First-principles data

zinc-blende GaP by HSE06 -> enthalpy of formation -0.52 eV/atom; vs lab value: formation enthalpy -24 kcal/mol (298 K)
Zr₃CuC [Cmcm] by r2SCAN -> enthalpy of formation -0.52 eV/atom
C15 LaOs₂ by r2SCAN -> enthalpy of formation -0.03 eV/atom
Ba₂PdCu [R3m] by r2SCAN+rVV10 -> enthalpy of formation -0.30 eV/atom
BaSr2(PO4)2 [R-3m] by r2SCAN -> enthalpy of formation -3.15 eV/atom
ZnInAsTe [R3m] by HSE06 -> enthalpy of formation -0.47 eV/atom
Ag₂InAlSe₄ [I-4] by r2SCAN -> enthalpy of formation -0.64 eV/atom
Ba2CuScO4 [P4/mmm] by r2SCAN+U -> enthalpy of formation -2.87 eV/atom
Sc₅MgIn₃ [P6₃/mcm] by PBEsol -> enthalpy of formation -0.42 eV/atom
TmAl₂Ge₂ [P-3m1] by r2SCAN -> enthalpy of formation -0.45 eV/atom
Mg₃HfIr₄ [Im-3m] by r2SCAN -> enthalpy of formation -0.65 eV/atom
Cs2CuO2 [I4/mmm] by rev-vdW-DF2 -> enthalpy of formation -1.15 eV/atom